{"compound": "BiSb3S3Te3", "system": "neutral S-on-Te antisite defect (site 1 of 3) in a sheet, 20-atom cell, from the pure elements", "method": "WC", "remark": "doubtful: it includes the strain energy of another functional's geometry", "energy of formation [eV]": -0.14}
{"compound": "Zn6Te2SSe3", "space_group": "C2", "method": "Stillinger-Weber (force field)", "transverse acoustic velocity v_T in polycrystalline form [km s⁻¹]": 2.511, "θ_D^el [K]": 289.0}